First-principles data

formula & symmetry & system & functional & result \\
\hline
Co4 Ni1 & Immm, no. 71 & +1.2% biaxial strain in the (100) plane & r²SCAN & volume 10.9 A^3/atom \\
NaCd2GaSe4 & I-4 & - & PET-OMat-S (machine-learned potential) & ΔE$_f$ -0.71 eV per atom \\